DFT results

1. Pt2Si (I4/mmm), Sb substituting for Pt, 1 in 16: hybrid DFT (HSE06) substitution energy 3.97 eV
2. orthorhombic intermetallic RuAgSn4 (Fmmm), neutral Ag_{Ru}, 24-atom host supercell, chemical potentials taken from the elemental phases: revTPSS (remark: doubtful: it includes the strain energy of another functional's geometry) defect formation energy 1.03 eV
3. rhombohedral intermetallic Ti2V3Fe (R-3m), W_{Ti}, 1 of 8 replaced: DFT (LDA) density of states within about 0.4 eV of the Fermi level 0.888 states/eV per atom
4. rhombohedral ordered InP0.25As0.75 (R-3m), neutral Va_{P}, 32-atom host supercell, chemical potentials taken from the elemental phases: DFT (r2SCAN) defect formation energy 0.28 eV
5. trigonal GeILa (P-3m1), sheet, 2L: r²SCAN+D3(BJ) (remark: doubtful) density of states within about 0.2 eV of the Fermi level 0.298 states/eV per atom
6. monoclinic yttrium scandium indium nitride (YSc4In3N8) (P2/m), Ca_{Sc} (site 2 of 2), 1 of 12 replaced: DFT (PBEsol) substitution energy 2.87 eV
7. tetragonal Al2CuIr2NiTi2 (P-4m2), neutral Ni_{Al}, supercell of 32 atoms: r²SCAN+rVV10 density of states within about 0.4 eV of the Fermi level 0.700 states/eV per atom
8. orthorhombic As3CuGe2 (Imm2): HISS+SOC density of states within about 0.2 eV of the Fermi level 0.031 states/eV per atom
9. cubic intermetallic InNiSn (F-43m): DFT (PBEsol) density of states within about 0.4 eV of the Fermi level 0.380 states/eV per atom
10. monoclinic ordered GeSe0.75Te0.25 (P21/m): r²SCAN+rVV10 mean electron mass 0.26 electron masses
11. orthorhombic intermetallic Sc3CoAl5 (Amm2), neutral Co_{i}, 36-atom host supercell, chemical potentials taken from the elemental phases: PET-OMat-S (machine-learned potential) defect formation energy 0.45 eV
12. Ti7WSn2C4P2 (Cm), close pair: DFT (r2SCAN) density of states within about 0.4 eV of the Fermi level 0.376 states/eV per atom, interaction energy of the pair (negative for attraction) -0.046 eV